compound & case & functional & remark & reaction energy of filling the O vacancy (negative if favourable) (from ½N2, charge 0 when empty and -1 when filled, Fermi level at the conduction band minimum) [eV] & reaction energy of filling the O vacancy (negative if favourable) (from ½N2, charge +2 when empty and -1 when filled, Fermi level at the conduction band minimum) [eV] \\
\hline
N on O's site in amorphous InGaZnO4 (cooled at 270 K/ps) & mean over sites & hybrid DFT (HSE06) & a learned potential made the glass; not checked against measurements, and a related check on crystals missed; the sites that gave a value needn't be typical & 0.17 & 0.05 \\